{"compound": "uncoated TiN(100) substrate", "system": "ordered monolayer of the phosphonic acid C6H7O3P (R-PO(OH)2 → RPO3H* + ½ H2, R = phenyl)", "method": "optB88-vdW on rev-vdW-DF2 geometries", "remark": "not checked against measurements; a small difference, which magnifies errors", "ΔE per added molecule (3.20 → 3.74 molecules/nm², ΔE < 0 favorable) [eV]": -4.5, "ΔE per added molecule (3.74 → 4.48 molecules/nm², ΔE < 0 favorable) [eV]": -3.1}
{"compound": "cubic In2O3", "system": "migration of the Ru interstitial, path: the lowest for long-range travel, charge +2", "method": "DFT (PBEsol)", "remark": "a change of spin could lower the barrier; the supercell may bias an open shell's anisotropy; not checked against measurements", "lowest principal value of the migration dipole tensor, P_saddle − ⟨P_ground⟩ with the ground state averaged over its orientations (positive when it dilates the lattice) [eV]": 2.2, "intermediate principal value of the saddle-point elastic dipole tensor relative to the orientation-averaged ground state (positive = expansive) [eV]": 12.2, "largest principal value of the saddle-point elastic dipole tensor relative to the orientationally averaged ground-state dipole tensor (positive for lattice expansion) [eV]": 13.5}
{"compound": "HCl-mediated Si–O bond scission in the SiO2 model cluster Si(OSiH3)3-OH in water", "system": "3 further explicit waters, etchant at 1 mol/L, its parts already together, direct path with no adduct", "method": "ωB97M-V/SMD//B3LYP-D4", "remark": "this method missed its lab check", "ΔGRC relative to isolated reactants (T = 25 °C) [kJ/mol]": 21.2, "free-energy barrier from the separated reactants at 25 °C for forming Si–Cl and breaking Si–O with 2 H transfers [kJ/mol]": 77.1, "G(product complex) − G(separated reactants) at 25 °C [kJ/mol]": 55.5}
{"compound": "c-Si", "system": "defect pair of substitutional Zn and interstitial Li, in its lowest form at each charge", "method": "r2SCAN meta-GGA", "relaxation volume of the defect with charge -1, electron chemical potential at the VBM [Å³]": 6.6, "relaxation volume ΔV_rel of the -1 charge state, Fermi energy at the conduction band edge [Å³]": 9.4, "gradient of formation energy against tensile biaxial strain, (001) plane, charge -1, p-type limit (EF at VBM) [meV/%]": -51, "dE_f/dε for uniaxial stress ∥ [110] (ε > 0 in tension, q = -1, EF = E_VBM, min. over orientations) [meV/%]": -28, "upper limit over orientations of the formation energy vs. tensile strain slope, uniaxial stress along [110], charge -1, Fermi energy at the valence band edge [meV/%]": -19}
{"compound": "CsCl-type NiAl(110) / Si-terminated fluorite CoSi2(111) junction", "system": "listed from the bottom up, strained by up to 2.8%, each crystal's close-packed rows turned from the last one's by 9°", "method": "r2SCAN meta-GGA", "remark": "this method missed its lab check; an idealized interface", "work of adhesion (W_adh) between the lower NiAl slab and the upper CoSi2 slab [J m⁻²]": 2.52}
{"compound": "diffusion of the Al vacancy along the coincidence interface of RuAl(110) with Ti(0001)", "system": "matched at 10:18 surface cells, rotated by 5.3°, Ti strained by -2.2% and -4.2%", "method": "RPBE", "remark": "the same calculation in r2SCAN missed its lab check; an idealized interface; metastable, as the host can rebuild around the defect; not relaxed in its magnetic state", "energy change on moving the defect from bulk RuAl to the boundary (negative if energetically favourable) [eV]": -0.80}
{"compound": "initially bare Ir(100), after adsorbing 10.2 H per nm²", "system": "1.18 nm² cell", "method": "r2SCAN+rVV10", "remark": "this method missed its lab check on level shifts", "electronic work function [eV]": 5.65, "work-function difference, modified minus unmodified surface [eV]": -0.09}
{"compound": "SiBrCl2 surface species on ScSi(010) with Sc and Si in the topmost layer (axis lengths c < a < b)", "method": "r2SCAN+rVV10//rev-vdW-DF2", "remark": "the same calculation in rev-vdW-DF2 missed its lab check; the program warned about an electronic state; some starts fell apart, so it may be short-lived", "ΔEf [HCl(g)/SiH4(g)/HBr(g)/H2(g) reference] [eV]": -4.89}
{"compound": "amorphous InGaZnO4 of low density (4.75 g/cm³)", "system": "O atom (neighbours Ga at 1.89 Å (which has 4 O), In at 2.10 Å (4 O), In at 2.14 Å (3 O); 2.63 Å from the defect) at an O vacancy holding one H (charge 0; as H on metal; the missing O was bonded to 2 In and 1 Ga; nearest metals Ga at 1.6 Å, In at 2.3 Å, In at 3.2 Å, Ga at 3.3 Å and In at 3.6 Å)", "method": "LAK on r2SCAN geometries", "remark": "a learned potential made the glass; this form is never the stable one in HSE06", "atomic s spin population ρs in the PAW sphere [electrons]": 0.012, "spin-up minus spin-down p occupancy of the atom's PAW sphere [electrons]": 0.064}
{"compound": "surface reaction Ru(CO)4(ads) + O(ads) → Ru(CO)3(ads) + CO2(ads) on Ru(0001)", "method": "harmonic transition-state theory on r2SCAN+rVV10//rev-vdW-DF2", "remark": "the same calculation in rev-vdW-DF2 missed its lab check on barriers; only an estimate, as no saddle converged", "lg(kf/s⁻¹) at 200 °C, site-normalised, unit coverages": -6.2, "lg(kf/s⁻¹) at 300 °C, site-normalised, unit coverages": -2.7, "lg(kf/s⁻¹) at 400 °C, site-normalised, unit coverages": -0.2, "log10(k_rev/s⁻¹) at 300 °C, per site at unit coverages": 6.1}
{"compound": "reaction SiF3CH3* → CH3* + SiF3* on Ru/Si-terminated CsCl-type RuSi(110)", "method": "optB88-vdW//rev-vdW-DF2", "remark": "not checked against measurements", "surface reaction energy ΔE, each adsorbate in its own cell [eV]": -0.01}
{"compound": "IrAl", "space_group": "Pm-3m, cubic", "system": "interstitial P, most stable site, P next to 2 Al and 4 Ir, P taken from P2 gas", "method": "RPBE on rescaled r2SCAN geometries", "remark": "not checked against measurements; the real crystal is probably full of vacancies, unlike this ideal one; the small cell strains the interstitial, raising its energy", "E_sol (no ZPE) [eV]": 5.35, "E_sol incl. r2SCAN ZPE [eV]": 5.41}
{"compound": "amorphous mixed oxide of indium, gallium and zinc in the atomic proportions 2:1:2", "system": "Zn atom (bonded to 3 O and 1 H; to 4 O without the defect; 1.87 Å from the defect) at an O vacancy holding one H (charge -1; as H on metal; the missing O was bonded to 1 In, 1 Ga and 1 Zn; nearest metals Ga at 1.9 Å, Zn at 1.9 Å, In at 2.2 Å, In at 3.5 Å and Ga at 3.5 Å)", "method": "r2SCAN meta-GGA", "remark": "not checked against measurements; a learned potential made the glass; it may ionize in a larger cell; metals trap two of the electrons, and in HSE06 such forms are almost never as stable as charge +1; without the cell's charged background, about 0.2 eV higher per unit of positive charge; with the core hole its sign may differ", "Zn 1s BE shift (initial state only) vs. mean Zn BE of the defect-free film [eV]": 0.70, "initial-state ΔBE(Zn 1s) vs. the same atom without the defect [eV]": 1.03}
{"compound": "an O vacancy in amorphous Ga2O3", "system": "180-atom sample no. 7", "method": "r2SCAN meta-GGA", "remark": "a learned potential made the glass; not checked against measurements; corrected for the glass's own relaxation", "long-range migration enthalpy Em from the ground-state site, q = +2 [eV]": 1.51}
{"compound": "amorphous Al2O3 on an amorphous InGaZn4O7 substrate", "system": "O atom (bonded to 1 Si at 1.65 Å and 2 Zn at 2.05 to 2.09 Å; bonded to the added Si; 1.5 Å into the amorphous InGaZn4O7 from the interface) at Si on Zn's site with added H (charge +3; 2.3 Å into the amorphous InGaZn4O7 from the interface) in a stack", "method": "r2SCAN ΔSCF on HSE06 geometries", "remark": "atoms' shifts narrowly missed their lab check; one small model of the interface; includes a wider rearrangement of the stack", "oxygen 1s binding energy minus its average over the interior of the amorphous InGaZn4O7 lacking the defect [eV]": 1.59}
{"compound": "beta-Si3N4", "space_group": "P63/m, hexagonal", "system": "defect pair of Si-site Ti and a N vacancy, charge -3, spin 1, on the N site with 3 Si at a mean 1.74 Å, about Cs symmetry", "method": "HSE06 hybrid DFT", "remark": "the ground state is unsure", "total net spin on nitrogen atoms [electrons]": 0.32, "total net spin on silicon atoms [electrons]": 0.39, "total net spin on titanium atoms [electrons]": 1.30}
{"compound": "reaction ZrCl(NH2)2(g) + e⁻ → Zr(NH2)2⁻(g) + Cl(g)", "method": "r2SCAN-D4//ωB97X-D3(BJ)", "remark": "not checked against measurements", "reaction threshold energy from thermochemistry at 0 K [eV]": 5.14}
{"compound": "reaction Mo(C2H4)(CO)5(g) + e⁻ → Mo(CO)5(g) + C2H4⁺(g) + 2e⁻", "method": "PBE0-D3(BJ)//ωB97X-D3(BJ)", "remark": "not checked against measurements", "reaction threshold energy from thermochemistry at 0 K [eV]": 11.40}
{"compound": "CH4 adsorbed on the bare (110) facet of Ta", "system": "coverage 0.81 per nm², intact", "method": "vdW-DF2", "remark": "the same calculation in r2SCAN+rVV10 missed its lab check", "E_ads (negative for stable adsorption) [eV]": -0.11}
{"compound": "breakdown of the acetylacetonate complex Al(N(CH3)2)2(acac) into Al(N(CH3)2)(acac) and N(CH3)2 (all adsorbed) on the aluminum/nickel-terminated (110) face of NiAl", "system": "acac: acetylacetonate", "method": "harmonic transition-state theory on r2SCAN+rVV10//rev-vdW-DF2", "remark": "the same calculation in rev-vdW-DF2 missed its lab check on barriers", "log10(kf/s⁻¹) at 200 °C": 10.7, "log10(kf/s⁻¹) at 300 °C": 11.1, "log10(kf/s⁻¹) at 400 °C": 11.4, "log10(k_rev/s⁻¹) at 300 °C, per site at unit coverages": 9.0, "log10 of the reactive sticking coefficient at 300 °C": 0.0}
{"compound": "wurtzite GaN", "space_group": "P63mc, hexagonal", "system": "interstitial N, charge +2, spin 1/2, about C1 symmetry, nucleus: N with 1 N at 1.18 Å and 2 Ga at 2.05 Å, part of the defect, 1.18 Å from the atom with the most spin", "method": "PBEsol on HSE06 geometries", "a_iso(¹⁴N) [MHz]": -0.41, "axial part b of the ¹⁴N hyperfine interaction (A∥ = a_iso + 2b) [MHz]": 14.6, "¹⁴N nuclear quadrupole coupling constant [MHz]": 3.87, "local spin population from Voronoi analysis [electrons]": 0.256}
{"compound": "Gd-doped wurtzite AlN with Gd on 16.7% of cation sites", "system": "(0001) film at +2% biaxial strain, one quasi-random Al40Gd8N48 cell", "method": "DFT (PBEsol)", "remark": "not checked against measurements", "√(C33^D/ρ) [km s⁻¹]": 8.01}
{"compound": "H atom transfer from adsorbed CH3CH2CH3 to the Si-terminated C54-TiSi2(111) surface, leaving CH3CHCH3*", "method": "harmonic transition-state theory on optB88-vdW//rev-vdW-DF2", "remark": "the same calculation in rev-vdW-DF2 missed its lab check on barriers", "log10(kf/s⁻¹) at 200 °C": -3.4, "log10(kf/s⁻¹) at 300 °C": -0.8, "log10(kf/s⁻¹) at 400 °C": 1.0, "log10(k_rev/s⁻¹) at 300 °C, per site at unit coverages": 1.6, "log10 of the reactive sticking coefficient at 300 °C": -12.8}
{"compound": "w-Al0.67Sc0.33N with 12.5% Ti and 4.17% compensating vacancies on the cation sublattice", "system": "stress-free, one quasi-random Al24Sc16Ti6N48 cell", "method": "r2SCAN+rVV10", "mean Born effective charge of aluminum at right angles to the c axis [e]": 2.73, "mean c-axis Born effective charge of Al [e]": 2.83, "mean Born effective charge of scandium at right angles to the c axis [e]": 3.10, "mean c-axis Born effective charge of Sc [e]": 3.51, "mean Born effective charge of titanium at right angles to the c axis [e]": 3.72, "mean c-axis Born effective charge of Ti [e]": 4.40}